Simulation summary

| crystal | symmetry | case | method | remark | result |
|---|---|---|---|---|---|
| K2Zr(PO4)2 | P-3 | - | r2SCAN+rVV10 | - | net moment 0.0 μB per atom |
| MnCoAs2 | P-6m2 | - | r²SCAN | - | net moment 1.1 μB per atom |
| BaHfSe3 | Cmcm | - | HSE | - | calculated band gap 0.9 eV |
| BePdSe2 | P42/mmc | (001) surface | r²SCAN | - | surface energy 0.7 J/m² |
| ThPt12 | Immm | - | r²SCAN | - | energy of formation -0.3 eV per atom |
| BiTeSe | C2/m | gap: HSE06, wavelength: 589, thickness: 500 | an independent-particle absorption spectrum with spin-orbit coupling (r2SCAN, with HSE06's shift) | - | calculated height of the onset of absorption above the band gap with spin-orbit coupling 0.03 eV; refractive index at 589 nm with spin-orbit coupling 4.47; birefringence at 589 nm with spin-orbit coupling 0.572 |
| NaLaOTe | P4/nmm | - | r2SCAN+rVV10 | - | volume 24 Å³ per atom |
| Nb4Ge4Sb3Te | P4mm | - | r²SCAN | - | net moment 0.0 μB per atom |
| GaAlN2 | F-43m | - | r²SCAN | - | bulk modulus 204 GPa |
| SrPd3Be2 | P6/mmm | - | r²SCAN | - | volume 16 Å³ per atom |
| RbBaCaTeO5F | P4/nmm | - | HSE | - | calculated least direct gap 4.38 eV; calculated band gap with spin-orbit coupling 4.38 eV |
| CaMgP8 | P-1 | - | r2SCAN+rVV10 | - | energy of formation -0.5 eV per atom |
| ScNi6Ge4 | P-6m2 | - | r²SCAN | - | energy of formation -0.4 eV per atom |
| K2NaZn4InF12 | Imm2 | - | r2SCAN+rVV10 | - | density 4.52 g/cm³; cohesive energy 3.84 eV/atom |
| CsLi2Sb | Cmcm | - | r2SCAN+rVV10 | - | volume 33 Å³ per atom |
| Zn(NO3)2 | Pa-3 | - | HSE | - | net moment 0.0 μB per atom |
| Ba2La5As4S3 | I4/mmm | compare: mixture | LDA | - | volume in LDA 28.06 Å³ per atom; formation energy in LDA -1.815 eV per atom |
| Hf3InN | Pm-3m | (110)-oriented surface | r²SCAN | - | work function 3.7 eV |
| CsZr3Se6 | P-31m | - | r²SCAN | - | volume 34 Å³ per atom |
| ScNiPt6 | Fm-3m | (111)-oriented surface | r²SCAN | - | surface energy 1.7 J/m² |
| Ni2CuAl | P4/mmm | - | r²SCAN | - | volume 11 Å³ per atom |
| Zr5Ge4 | P63/mcm | - | LDA | - | shear modulus 90 GPa; Young's modulus 222 GPa |
| Ba8Ca8Mg7SiP16 | Pm | - | LAK | the magnetic order is undecided | largest atomic moment 0.14 μB; magnetisation 0.01 T |
| BeZnGe2As4 | Pc | (110)-oriented surface | r²SCAN | may be polar | surface energy 0.7 J/m² |
| Zn47Cr15Zr2N64 | Cm | - | r²SCAN | - | energy above competing phases 20 meV/atom |
| BeSi3As2 | I-4m2 | - | r²SCAN | - | density 3.47 g/cm³; energy above competing phases 16 meV/atom; cohesive energy 4.10 eV/atom |
| Rb6Bi7Te14 | P-3m1 | (01-12) surface | r2SCAN+rVV10 | perhaps lowered by a distortion | surface energy 0.4 J/m² |
| Ge3As2P | C2/m | (20-1)-oriented surface | r2SCAN+rVV10 | - | surface energy 0.2 J/m² |
| Si9O17 | P31 | - | r²SCAN | - | volume 13 Å³ per atom |
| BiAlTeO6 | P-31c | (0001)-oriented surface | r²SCAN | - | ionization potential 5.4 eV |
| Zr5Ge3O16 | C2 | (010)-oriented surface | r²SCAN | - | surface energy 1.2 J/m² |
| NiPt3Zn4 | Cmmm | - | r²SCAN | - | energy of formation -0.5 eV per atom |